DFT results

* tantalum monoboride, (110) film, approximately 11 Å thick, with Hf on the outermost Ta sites: DFT (PBEsol) density of states within about 0.2 eV of the Fermi level 0.450 states/eV per atom
* Al2CuCo (110) surface (P4/mmm, no. 123), 4.0 Å slab: DFT (r2SCAN) density of states within about 0.2 eV of the Fermi level 0.326 states/eV per atom, spin polarisation near the Fermi level -7.15 %, largest spin moment on one atom 1.274 μB
* IrRu3 (100) surface (Imm2, no. 44), 5.4 Å slab: DFT (PBEsol) density of states within about 0.2 eV of the Fermi level 1.513 states/eV per atom
* NiCoSi4 (001) surface (C2/m, no. 12), 6.4 Å slab: DFT (LDA) density of states within about 0.2 eV of the Fermi level 0.410 states/eV per atom
* SbVS4 (P2/m, no. 10), sheet, 2-layer: SCAN (remark: doubtful) density of states within about 0.2 eV of the Fermi level 0.301 states/eV per atom
* hexagonal diamond elemental tin (P6_3/mmc, no. 194): DFT (LDA) density of states within about 0.2 eV of the Fermi level 0.050 states/eV per atom
* Ni2CeSiGe (I4mm, no. 107): DFT (PBE) (remark: doubtful) density of states within about 0.2 eV of the Fermi level 1.497 states/eV per atom
* Cu2Co, (001) film, approximately 11 Å thick, with Ni on the outermost Cu sites: BLYP density of states within about 0.2 eV of the Fermi level 1.161 states/eV per atom, spin polarisation near the Fermi level -71.35 %, largest spin moment on one atom 1.607 μB
* Fe2CoPd (P4/mmm), (110) surface, 7.6 Å film: revPBE density of states within about 0.2 eV of the Fermi level 0.837 states/eV per atom, largest spin moment on one atom 3.054 μB
* VBiP2Br2 (Pm, no. 6), sheet, 1L: DFT (r2SCAN) (remark: doubtful) density of states within about 0.2 eV of the Fermi level 0.300 states/eV per atom, spin polarisation near the Fermi level 52.13 %
* NbTaC2 (010) surface (C2/m, no. 12), 6.3 Å slab: DFT (PBEsol) density of states within about 0.2 eV of the Fermi level 0.421 states/eV per atom
* Ru3Ga (P63/mmc), (0001) surface, 4.4 Å film: DFT (LDA) density of states within about 0.2 eV of the Fermi level 1.240 states/eV per atom, largest spin moment on one atom 0.000 μB
* titanium monosilicide (100) surface (Cmmm, no. 65), 9.0 Å slab: DFT (PBE) density of states within about 0.2 eV of the Fermi level 0.769 states/eV per atom
* niobium(IV) selenide (P6_3/mmc, no. 194), sheet, 3-layer: vdW-DF-C09 density of states within about 0.2 eV of the Fermi level 0.914 states/eV per atom
* FeTi2S4 (C2/m), (001) surface, 10.0 Å film: DFT (LDA) (remark: doubtful) density of states within about 0.2 eV of the Fermi level 0.520 states/eV per atom
* Pd2SiGe (010) surface (Pmc2_1, no. 26), 18.5 Å slab: BLYP density of states within about 0.2 eV of the Fermi level 0.360 states/eV per atom
* InYN2 (P4/mmm, no. 123): vdW-DF-cx (remark: doubtful) density of states within about 0.2 eV of the Fermi level 0.042 states/eV per atom
* GaNiS2Br2 (Pmm2, no. 25), sheet, 1L: rVV10 (remark: doubtful) density of states within about 0.2 eV of the Fermi level 0.430 states/eV per atom, largest spin moment on one atom 0.095 μB
* NiZrSi2 (Pmn2_1, no. 31): DFT (PBE) density of states within about 0.2 eV of the Fermi level 0.303 states/eV per atom
* B20 nickel monosilicide (001) surface (P2_13, no. 198), 13.4 Å slab: DFT (LDA) density of states within about 0.2 eV of the Fermi level 0.357 states/eV per atom
* PbNa (P4/mmm, no. 123): PBE+SOC density of states within about 0.2 eV of the Fermi level 0.475 states/eV per atom, mean Fermi velocity 8.348 10⁵ m/s
* AlInBAs3 (P3m1, no. 156): WC density of states within about 0.2 eV of the Fermi level 0.048 states/eV per atom
* NbPSe (001) surface (Immm, no. 71), 12.4 Å slab: DFT (r2SCAN) density of states within about 0.2 eV of the Fermi level 0.316 states/eV per atom
* TiS (P-6m2), (11-20) surface, 8.1 Å film: DFT (LDA) density of states within about 0.2 eV of the Fermi level 0.971 states/eV per atom